| Crystal | System | Method | Remark | Result |
|---|---|---|---|---|
| Ge-Si bond-breaking step in wet etching of SiGe (modeled by the GeH$_2$(OH)-SiH$_3$ cluster) by liquid water | 3 additional explicit water molecules, pure water, direct pathway without an adduct, not the lowest path found | PBE0-D3(BJ)/SMD//B3LYP-D4 | this method missed its lab check; ωB97M-V's barriers for Ge and SiGe are far above those from measured etch rates | Gibbs energy barrier at 25 °C (largest rise from the reactants or any minimum reached first) 166.3 kJ/mol |
| the aqueous cleavage of the Si-C bond of SiF3-CH3 (a cluster model of a low-k organosilicate) by HF2⁻ | 3 further explicit waters, etchant at 1 mol/L, associative path | r2SCAN-D4/SMD//B3LYP-D4 | this method missed its lab check | Gibbs energy barrier at 25 °C (largest rise from the reactants or any minimum reached first) 92.6 kJ/mol; log10 of the Eyring rate per bond in s⁻¹ (25 °C, 1 mol/L of etchant) -3.4 |
| aqueous-phase reaction SiH$_2$(OH)-Si(GeH$_3$)$_3$ + H2O (Si–Si cleavage, SiGe cluster model) | pure water, 3 explicit water molecules added, direct reaction, no adduct formed | LC-ωPBE-D3(BJ)/SMD//B3LYP-D4 | this method missed its lab check | Gibbs energy barrier at 25 °C (largest rise from the reactants or any minimum reached first) 101.6 kJ/mol; log10 of the Eyring rate per bond in s⁻¹ (25 °C, in pure water) -5.0 |
| the aqueous cleavage of the Si-N bond of SiF2-NH in the ring SiF2NH(SiH2NH)2 (a cluster model of silicon nitride) by HF with H3O⁺ | 3 further explicit waters, etchant at 1 mol/L, its parts already together, associative path | ωB97M-V/C-PCM//B3LYP-D4 | this method missed its lab check; rough, as its top isn't a saddle; ωB97M-V's Si-N barriers are far below those from measured etch rates | Gibbs energy barrier at 25 °C (largest rise from the reactants or any minimum reached first) 28.1 kJ/mol; log10 of the Eyring rate per bond in s⁻¹ (25 °C, 1 mol/L of preassociated etchant) 7.9 |
| the aqueous cleavage of the Si-O bond of SiF2-O in the ring SiF2O(SiH2O)3 (a cluster model of SiO2) by HF with H3O⁺ | 3 further explicit waters, etchant at 1 mol/L, its parts already together, associative path | ωB97M-V/C-PCM//B3LYP-D4 | this method missed its lab check | Gibbs energy barrier at 25 °C (largest rise from the reactants or any minimum reached first) 74.4 kJ/mol; log10 of the Eyring rate per bond in s⁻¹ (25 °C, 1 mol/L of preassociated etchant) -0.2 |
| B-O bond cleavage in B(OH)$_2$-OSi(OH)$_3$ (a borosilicate glass cluster model) by HF with H$_3$O⁺ in aqueous solution | reactants plus 3 explicit H2O, preformed etchant complex conc. 1 M, associative mechanism | ωB97M-V/C-PCM//B3LYP-D4 | this method missed its lab check | Gibbs energy barrier at 25 °C (largest rise from the reactants or any minimum reached first) 44.9 kJ/mol; log10 of the Eyring rate per bond in s⁻¹ (25 °C, 1 mol/L of preassociated etchant) 4.9 |
| the aqueous cleavage of the Ge-O bond of GeCl(OH)2-OGeH3 (a cluster model of GeO2) by HF | 3 further explicit waters, etchant at 1 mol/L, associative path | ωB97M-V/SMD//B3LYP-D4 | this method missed its lab check | Gibbs energy barrier at 25 °C (largest rise from the reactants or any minimum reached first) 32.4 kJ/mol; log10 of the Eyring rate per bond in s⁻¹ (25 °C, 1 mol/L of etchant) 7.1; log10 of the second-order Eyring rate constant per bond in L mol⁻¹ s⁻¹ (25 °C, dilute limit) 7.1 |
| aqueous-phase scission of the silicon–germanium bond in SiH$_3$-GeH$_3$ (a molecular model for SiGe) by the HF$_2$⁻ ion | 3 extra explicit H2O, [etchant] = 1 M, associative pathway | PBE0-D3(BJ)/SMD//B3LYP-D4 | this method missed its lab check; ωB97M-V's barriers for Ge and SiGe are far above those from measured etch rates | Gibbs energy barrier at 25 °C (largest rise from the reactants or any minimum reached first) 84.6 kJ/mol; log10 of the Eyring rate per bond in s⁻¹ (25 °C, 1 mol/L of etchant) -2.0 |
| the aqueous cleavage of the Ga-P bond of Ga(OH)2(H2O)-PH2 (a cluster model of GaP) by OH⁻ | 3 further explicit waters, etchant at 1 mol/L, hydrolysis | ωB97M-V/SMD//B3LYP-D4 | this method missed its lab check; the metal has fewer neighbors than in many solids, so may react far more easily than its film; the metal may hold too few waters; ωB97M-V's barriers on metals are below measured ones | Gibbs energy barrier at 25 °C (largest rise from the reactants or any minimum reached first) 89.1 kJ/mol; log10 of the Eyring rate per bond in s⁻¹ (25 °C, 1 mol/L of etchant) -2.8 |
| Ge–H bond cleavage in Ge(OH)$_3$-H by H2O in aqueous solution | 3 additional explicit water molecules, pure water, direct pathway without an adduct, not the lowest path found | ωB97M-V/SMD//B3LYP-D4 | this method missed its lab check; ωB97M-V's barriers for Ge and SiGe are far above those from measured etch rates | Gibbs energy barrier at 25 °C (largest rise from the reactants or any minimum reached first) 145.7 kJ/mol |
| aqueous cleavage of the In-O bond of [In(OH)3-OSi(OH)3]⁻ (a cluster model of a silicate of In) by H2O2 (keeping its O-O bond) | microsolvated by 3 additional H2O, etchant at 1 M, associative route (new group binds the metal first), not the lowest identified | LC-ωPBE-D3(BJ)/SMD//B3LYP-D4 | this method missed its lab check; the metal has fewer neighbors than in many solids, so may react far more easily than its film; the metal may hold too few waters; ωB97M-V's barriers on metals are below measured ones; forms with a further bridge, which can be much lower, were left out | Gibbs energy barrier at 25 °C (largest rise from the reactants or any minimum reached first) 41.1 kJ/mol |
| Si-Si bond-breaking attack of HF$_2$⁻(aq) on the SiH$_2$(OH)-Si(OH)$_3$ cluster model of silicon | 3 extra explicit H2O, [etchant] = 1 M, associative pathway | LC-ωPBE-D3(BJ)/SMD//B3LYP-D4 | this method missed its lab check; B3LYP-D4 and ωB97M-V disagree, so the saddle may be misplaced | Gibbs energy barrier at 25 °C (largest rise from the reactants or any minimum reached first) 109.4 kJ/mol; log10 of the Eyring rate per bond in s⁻¹ (25 °C, 1 mol/L of etchant) -6.4 |
| the aqueous oxidation of the Ge-Ge bond of GeH2(GeH3)-GeH3 (a cluster model of germanium) by H2O2 with H3O⁺ | 3 further explicit waters, etchant at 1 mol/L, its parts already together, one-step oxidation | r2SCAN-D4/SMD//B3LYP-D4 | this method missed its lab check; ωB97M-V's barriers for Ge and SiGe are far above those from measured etch rates | Gibbs energy barrier at 25 °C (largest rise from the reactants or any minimum reached first) 91.7 kJ/mol; log10 of the Eyring rate per bond in s⁻¹ (25 °C, 1 mol/L of preassociated etchant) -3.3 |
| the aqueous cleavage of the Si-O bond of Si(OSiH3)F2-OSiH3 (a cluster model of SiO2) by HF with acetic acid | 3 further explicit waters, etchant at 1 mol/L, its parts already together, an alternative to the lowest path found, associative path | PBE0-D3(BJ)/SMD//B3LYP-D4 | this method missed its lab check | Gibbs energy barrier at 25 °C (largest rise from the reactants or any minimum reached first) 51.6 kJ/mol |
| H$_3$O⁺-mediated Si–N hydrolysis in the SiN_x cluster model Si(NH$_2$)$_2$F-NH$_2$ in aqueous acid | microsolvated by 3 extra waters, 1 mol/L etchant, associative route, not the most favorable path found | PBE0-D3(BJ)/SMD//B3LYP-D4 | this method missed its lab check; ωB97M-V's Si-N barriers are far below those from measured etch rates | Gibbs energy barrier at 25 °C (largest rise from the reactants or any minimum reached first) 51.8 kJ/mol |
| aqueous oxidation of the Si-H bond of SiH(SiH3)2-H (a cluster model of silicon) by H2O2 with NH3 | nonconcerted oxidation, 3 additional explicit H₂O, 1 M preformed etchant complex | ωB97M-V/SMD//B3LYP-D4 | this method missed its lab check | Gibbs energy barrier at 25 °C (largest rise from the reactants or any minimum reached first) 112.9 kJ/mol; log10 of the Eyring rate per bond in s⁻¹ (25 °C, 1 mol/L of preassociated etchant) -7.0 |
| Si-O hydrolysis step in acidic wet etching of SiO$_2$ (modeled by the SiF$_3$-OSiF$_3$ cluster) with aqueous H$_3$O⁺ | microsolvated by 3 extra waters, 1 mol/L etchant, associative route, not the most favorable path found | PBE0-D3(BJ)/SMD//B3LYP-D4 | this method missed its lab check; the vibrations don't confirm a saddle; probably too high, as the hydronium must stay beside the bond | Gibbs energy barrier at 25 °C (largest rise from the reactants or any minimum reached first) 67.5 kJ/mol |
| aqueous-phase peroxyacetic acid oxidation of the Ge-H bond in a GeH$_2$(SiH$_3$)-H cluster representing SiGe | +3 explicit H2O, 1 M etchant, 1-step oxidation | r2SCAN-D4/SMD//B3LYP-D4 | this method missed its lab check; B3LYP-D4 and ωB97M-V disagree, so the saddle may be misplaced; ωB97M-V's barriers for Ge and SiGe are far above those from measured etch rates | Gibbs energy barrier at 25 °C (largest rise from the reactants or any minimum reached first) 71.0 kJ/mol; log10 of the Eyring rate per bond in s⁻¹ (25 °C, 1 mol/L of etchant) 0.4 |
| the aqueous cleavage of the Ge-Si bond of Ge(OH)2F-SiH3 (a cluster model of SiGe) by OH⁻ | 3 further explicit waters, etchant at 1 mol/L, an alternative to the lowest path found, associative path | PBE0-D3(BJ)/SMD//B3LYP-D4 | this method missed its lab check; ωB97M-V's barriers for Ge and SiGe are far above those from measured etch rates | Gibbs energy barrier at 25 °C (largest rise from the reactants or any minimum reached first) 107.9 kJ/mol |
| H$_3$O⁺-assisted cleavage of the Si–N bond of Si(NH$_2$)(OH)$_2$-NHSiH$_3$ (a Si3N4 model cluster) by HF in water | reactants plus 3 explicit H2O, preformed etchant complex conc. 1 M, associative mechanism | ωB97M-V/SMD//B3LYP-D4 | this method missed its lab check; probably overstates the barrier, as another protonated group would leave first; rough, as its top isn't a saddle; ωB97M-V's Si-N barriers are far below those from measured etch rates | Gibbs energy barrier at 25 °C (largest rise from the reactants or any minimum reached first) 23.6 kJ/mol; log10 of the Eyring rate per bond in s⁻¹ (25 °C, 1 mol/L of preassociated etchant) 8.7 |
| the aqueous cleavage of the Si-Ge bond of SiF3-GeH3 (a cluster model of SiGe) by F⁻ | 3 further explicit waters, etchant at 1 mol/L, an alternative to the lowest path found, associative path | DLPNO-CCSD(T)/CBS//B3LYP-D4 plus ωB97M-V/SMD solvation | this method missed its lab check; rough, as a constrained structure stands in for a saddle; ωB97M-V's barriers for Ge and SiGe are far above those from measured etch rates | Gibbs energy barrier at 25 °C (largest rise from the reactants or any minimum reached first) 68.3 kJ/mol |
| HO$_2$⁻ oxidation of the germanium–hydrogen bond of GeH(GeH$_3$)F-H, a cluster representing germanium, in aqueous medium | 3 extra explicit H2O, [etchant] = 1 M, multistep oxidation pathway | LC-ωPBE-D3(BJ)/SMD//B3LYP-D4 | this method missed its lab check; ωB97M-V's barriers for Ge and SiGe are far above those from measured etch rates | Gibbs energy barrier at 25 °C (largest rise from the reactants or any minimum reached first) 145.0 kJ/mol; log10 of the Eyring rate per bond in s⁻¹ (25 °C, 1 mol/L of etchant) -12.6 |
| H$_3$PO$_4$-mediated Si–N bond scission in aqueous solution at a Si(OH)-NH vertex of the Si$_4$(NH)$_6$ cage (silicon nitride cluster model, H on the other vertices) | 3 extra explicit H2O, [etchant] = 1 M, associative pathway | ωB97M-V/SMD//B3LYP-D4 | this method missed its lab check; ωB97M-V's Si-N barriers are far below those from measured etch rates | Gibbs energy barrier at 25 °C (largest rise from the reactants or any minimum reached first) 10.4 kJ/mol; log10 of the Eyring rate per bond in s⁻¹ (25 °C, 1 mol/L of etchant) 11.0 |
| reaction in water of the OH⁻ anion with the silicon nitride model compound SiH(OH)$_2$-NHSiH$_3$ to break the Si–N bond | 3 extra explicit H2O, [etchant] = 1 M, associative pathway | r2SCAN-D4/SMD//B3LYP-D4 | this method missed its lab check; ωB97M-V's Si-N barriers are far below those from measured etch rates | Gibbs energy barrier at 25 °C (largest rise from the reactants or any minimum reached first) 47.6 kJ/mol; log10 of the Eyring rate per bond in s⁻¹ (25 °C, 1 mol/L of etchant) 4.5 |
| the aqueous cleavage of the Si-O bond of Si(OH)3-OH by two HF | 3 further explicit waters, etchant at 1 mol/L, its parts already together, an alternative to the lowest path found, associative path | r2SCAN-D4/SMD//B3LYP-D4 | this method missed its lab check | Gibbs energy barrier at 25 °C (largest rise from the reactants or any minimum reached first) 53.9 kJ/mol |
| the aqueous cleavage of the Si-O bond of Si(OSi(OH)3)(OH)2-OSi(OH)3 (a cluster model of SiO2) by water | 3 further explicit waters, in pure water, an alternative to the lowest path found, associative path | LC-ωPBE-D3(BJ)/SMD//B3LYP-D4 | this method missed its lab check | Gibbs energy barrier at 25 °C (largest rise from the reactants or any minimum reached first) 81.8 kJ/mol |
| the aqueous oxidation of the Si-Si bond of SiH-Si at a corner of a ten-atom cage cut from silicon and capped with H, as on a (111) face (a cluster model of silicon) by peracetic acid | 3 further explicit waters, etchant at 1 mol/L, one-step oxidation | r2SCAN-D4/SMD//B3LYP-D4 | this method missed its lab check | Gibbs energy barrier at 25 °C (largest rise from the reactants or any minimum reached first) 77.2 kJ/mol; log10 of the Eyring rate per bond in s⁻¹ (25 °C, 1 mol/L of etchant) -0.7 |
| Si-C bond scission in Si(OH)$_3$-CH$_3$ (low-k SiCOH cluster model) by aqueous OH⁻ in the presence of N(CH$_3$)$_4$⁺ | reactants plus 3 explicit H2O, preformed etchant complex conc. 1 M, associative mechanism | LC-ωPBE-D3(BJ)/SMD//B3LYP-D4 | this method missed its lab check; B3LYP-D4 and ωB97M-V disagree, so the saddle may be misplaced | Gibbs energy barrier at 25 °C (largest rise from the reactants or any minimum reached first) 138.1 kJ/mol; log10 of the Eyring rate per bond in s⁻¹ (25 °C, 1 mol/L of preassociated etchant) -11.4 |
| the aqueous oxidation of the Ge-Si bond of GeH(SiH3)2-SiH3 (a cluster model of SiGe) by H2O2 | 3 further explicit waters, etchant at 1 mol/L, an alternative to the lowest path found, multistep oxidation | LC-ωPBE-D3(BJ)/SMD//B3LYP-D4 | this method missed its lab check; ωB97M-V's barriers for Ge and SiGe are far above those from measured etch rates | Gibbs energy barrier at 25 °C (largest rise from the reactants or any minimum reached first) 153.3 kJ/mol |
| Zn–O bond scission in Zn(OH)(H$_2$O)$_2$–OIn(OH)$_2$(H$_2$O) by the HF$_2$⁻ ion in water (cluster model of In-, Ga-, Zn- or Sn-based oxides like IGZO or ITO) | microsolvated by 3 additional H2O, etchant at 1 M, associative route (new group binds the metal first), not the lowest identified | LC-ωPBE-D3(BJ)/SMD//B3LYP-D4 | this method missed its lab check; the metal has fewer neighbors than in many solids, so may react far more easily than its film; the metal may hold too few waters; ωB97M-V's barriers on metals are below measured ones; forms with a further bridge, which can be much lower, were left out | Gibbs energy barrier at 25 °C (largest rise from the reactants or any minimum reached first) 44.3 kJ/mol |
| Si–Ge oxidation by HO$_2$⁻(aq) in SiGe modeled as the Si(GeH$_3$)$_3$-GeH$_3$ cluster | 3 extra explicit H2O, [etchant] = 1 M, multistep oxidation pathway | ωB97M-V/SMD//B3LYP-D4 | this method missed its lab check; ωB97M-V's barriers for Ge and SiGe are far above those from measured etch rates | Gibbs energy barrier at 25 °C (largest rise from the reactants or any minimum reached first) 71.1 kJ/mol; log10 of the Eyring rate per bond in s⁻¹ (25 °C, 1 mol/L of etchant) 0.3; log10 of the second-order Eyring rate constant per bond in L mol⁻¹ s⁻¹ (25 °C, dilute limit) 0.3 |
| the aqueous cleavage of the Si-Si bond of SiF3-SiH3 (a cluster model of silicon) by OH⁻ | 3 further explicit waters, etchant at 1 mol/L, an alternative to the lowest path found, associative path | LC-ωPBE-D3(BJ)/SMD//B3LYP-D4 | this method missed its lab check; rough, as a constrained structure stands in for a saddle | Gibbs energy barrier at 25 °C (largest rise from the reactants or any minimum reached first) 95.4 kJ/mol |